- beta-Sn [I41/amd]: r2SCAN-L density of states within about 0.2 eV of the Fermi level 0.471 states/eV per atom, mean Fermi velocity 12.46 10⁵ m/s
- SrRhZn [#187]: DFT (r2SCAN) density of states within about 0.2 eV of the Fermi level 0.325 states/eV per atom, mean Fermi velocity 7.466 10⁵ m/s, Drude plasma energy (mean over directions) 4.633 eV, Drude plasma energy (in the basal plane) 5.269 eV, Drude plasma energy (along c) 2.979 eV, resistivity times mean free path, ρλ (mean over directions) 17.61 10⁻¹⁶ Ω m²
- HfTiAg [#129]: r2SCAN+SOC density of states within about 0.2 eV of the Fermi level 0.418 states/eV per atom
- In2SnBi2 [#12]: DFT (LDA) (remark: doubtful) density of states within about 0.2 eV of the Fermi level 0.361 states/eV per atom
- Hf2PdH2 [#139]: DFT (r2SCAN) density of states within about 0.2 eV of the Fermi level 0.646 states/eV per atom, Drude plasma energy (mean over directions) 5.114 eV, Drude plasma energy (in the basal plane) 5.226 eV, Drude plasma energy (along c) 4.881 eV, resistivity times mean free path, ρλ (mean over directions) 8.412 10⁻¹⁶ Ω m², resistivity times mean free path, ρλ (in the basal plane) 8.105 10⁻¹⁶ Ω m²
- Zr2TiPtSi4 [#6], on the lattice of Zr2TiNiSi4: DFT (PBEsol) (remark: doubtful: the average over energy may be far from the value at the Fermi level itself, and can even change the other way) density of states within about 0.2 eV of the Fermi level 0.427 states/eV per atom
- CuGeSbTe [#160], +1.2% shear strain between [0001] and [11-20]: hybrid DFT (HSE06) density of states within about 0.2 eV of the Fermi level 0.094 states/eV per atom, energy relative to the unstrained cell 0.294 meV/atom, shear stress 0.288 GPa
- YLaRu2Sn2 [#99]: DFT (PBEsol) density of states within about 0.2 eV of the Fermi level 0.745 states/eV per atom, shear modulus (Hill average) 33.53 GPa, Young's modulus (Hill average) 88.42 GPa, elastic constant C11 154.1 GPa, elastic constant C12 70.21 GPa, elastic constant C13 42.40 GPa
- TaInS2 [P-6m2], +1.2% uniaxial strain along [0001]: TPSS density of states within about 0.2 eV of the Fermi level 0.368 states/eV per atom, mean Fermi velocity 5.173 10⁵ m/s, energy relative to the unstrained cell 1.258 meV/atom, uniaxial stress, positive in tension 1.445 GPa
- Cu7Ge [Fm-3m], +1.5% shear strain between [110] and [001]: DFT (PBEsol) density of states within about 0.2 eV of the Fermi level 0.277 states/eV per atom, energy relative to the unstrained cell 0.757 meV/atom, shear stress 1.357 GPa
- SrMgZnAl2 [#44]: DFT (PBEsol) density of states within about 0.2 eV of the Fermi level 0.398 states/eV per atom, shear modulus (Hill average) 34.30 GPa, Young's modulus (Hill average) 84.08 GPa, Drude plasma energy (mean over directions) 5.073 eV, resistivity times mean free path, ρλ (mean over directions) 15.00 10⁻¹⁶ Ω m², Poisson's ratio (Hill average) 0.226
- Sc3RuGaAl2Ge2 [#38]: DFT (PBEsol) density of states within about 0.2 eV of the Fermi level 0.279 states/eV per atom, shear modulus (Hill average) 74.25 GPa, Young's modulus (Hill average) 182.3 GPa, Poisson's ratio (Hill average) 0.228, longitudinal speed of sound in a polycrystal 6.207 km/s, transverse speed of sound in a polycrystal 3.687 km/s
- ScNb2Si [#123], on the lattice of ScNb2Al: LDA (VWN) density of states within about 0.2 eV of the Fermi level 0.882 states/eV per atom
- NiAlGe [#216]: r2SCAN+SOC density of states within about 0.2 eV of the Fermi level 0.332 states/eV per atom, mean Fermi velocity 9.139 10⁵ m/s
- Mn3Pb [P63/mmc]: PBEsol+SOC density of states within about 0.2 eV of the Fermi level 1.369 states/eV per atom, largest spin moment on one atom 1.584 μB, largest orbital moment on one atom, in size 0.020 μB
- Zr2CO [#51], on the lattice of Zr2CN: rSCAN density of states within about 0.2 eV of the Fermi level 0.246 states/eV per atom